Computed values

When fcc Ir(110) with one adsorbed O atom per cell (125 Å² surface cell) is calculated with r²SCAN, the d(Ir–O), mean over bonds between added atoms and substrate is 1.90 Å.